Simulation summary

monoclinic PtS$_4$Se$_2$Ti$_2$ (space group Cm) by r2SCAN+D3(BJ) → lattice constant a 17.68 Å, lattice constant b 3.504 Å, lattice constant c 5.818 Å, density 5.319 g/cm³, mean distance to the nearest neighbour 2.394 Å, β of the conventional cell 91.02 °